Simulation summary

GLLB-SC run on wolframite-type indium vanadate (P2/c), +1.6% biaxial strain in the (001) plane finished: calculated band gap = 3.1 eV
hybrid DFT (HSE06) run on orthorhombic SrCuCd2F8 (Cmmm) finished: calculated band gap = 4.3 eV
mTASK run on monoclinic Mo2WIn3O12 (C2/m) finished: calculated band gap = 0.5 eV
N12 run on monoclinic HfZrS2Se2 (Pm) finished: calculated band gap = 0.6 eV
DSH run on triclinic C12H14N4O6Zn (P-1), at 2 GPa finished: calculated band gap = 5.8 eV
mBJ run on cubic LiBa4Bi3O12 (Im-3m) finished: calculated band gap = 1.9 eV
DFT (r2SCAN) run on monoclinic Lu6O3N2 (C2/m), -0.75% biaxial strain in the (100) plane finished: calculated band gap = 0.0 eV
MVS run on tetragonal LiBa2PtO6 (P4/mmm), P4/mmm order with 33% unlike pairs finished: calculated band gap = 0.0 eV